DFT results

| formula | space group | case | functional | remark | result |
|---|---|---|---|---|---|
| Si | - | migration of the Co interstitial, path: the lowest for long-range travel, charge 0 | r2SCAN | - | migration barrier 0.24 eV |
| Cu surface vacancy on C2/m CuAl(100) with Al/Cu termination | - | ideal cleavage, energetically preferred termination, indexed in the cell with β = 125° | PBEsol | the same calculation in r2SCAN missed its lab check on pure metals' adatoms; a lower path may exist; this ideal face wouldn't be stable in equilibrium | migration barrier (across [0-10]) 1.79 eV |
| tetragonal MoSi2 | I4/mmm, #139 | Ag diffusion via vacancies, substituting for Si, as a complex with a vacant Si site | optB86b-vdW on r2SCAN geometries | not checked against measurements; activation energies built on it missed their lab check | migration barrier (within the (001) plane) 0.60 eV; upper bound on the migration barrier (in all three dimensions) 1.58 eV; top of the highest hop in which the guest moves (above the lowest guest-vacancy pair) 0.13 eV |
| Mo | - | V_Mo-mediated Zn_Mo diffusion, path: the lowest for long-range travel | RPBE | - | migration barrier 1.35 eV |
| diffusion of the Al vacancy along the Σ3 (112)[1-10] symmetric tilt grain boundary in CsCl-type RuAl | - | - | PBEsol | not checked against measurements; not relaxed in its magnetic state | migration barrier (along [11-1]) 3.42 eV; migration barrier in the easiest direction minus the bulk's 0.37 eV; migration barrier in the easiest direction minus the bulk's, plus the segregation energy -0.84 eV |
| wurtzite GaN | P63mc | Al migration by the interstitial mechanism, path: the lowest for long-range travel within one plane, charge +3 | HSE06 | not checked against measurements | migration barrier 1.31 eV; migration volume (positive if pressure raises the barrier) 6.7 Å³; slope of the migration barrier with tensile biaxial strain in the (001) plane -40 meV/%; slope of the migration barrier with tensile strain under uniaxial stress along [100] (minimum over orientations) -29 meV/%; slope of the migration barrier with tensile strain under uniaxial stress along [100] (maximum over orientations) 18 meV/% |
| AuAl | P21/m | Al on Au's site paired with one Au vacancy, cell with β = 92° | RPBE | the same calculation in r2SCAN missed its lab check on diffusion in compounds; a lower path may exist; the path runs obliquely to this direction | migration barrier (across (100)) 1.09 eV; activation energy of diffusion, formation plus migration (across (100), stoichiometric crystal at 300 °C) 2.29 eV; migration barrier counted from the lowest metastable state on its path (across (100)) 1.05 eV; migration barrier (across (001)) 1.09 eV; activation energy of diffusion, formation plus migration (across (001), stoichiometric crystal at 300 °C) 2.29 eV; migration barrier counted from the lowest metastable state on its path (across (001)) 1.05 eV |
| hexagonal TaN | P-6m2, #187 | Al diffusion via vacancies, substituting for Ta, as a complex with a vacant Ta site | HSE06 on r2SCAN geometries | not checked against measurements; a structure wasn't relaxed in its final electronic state; a hybrid on so coarse a k-mesh is unreliable in a metal; activation energies built on it missed their lab check | migration barrier (within the (001) plane) 3.40 eV |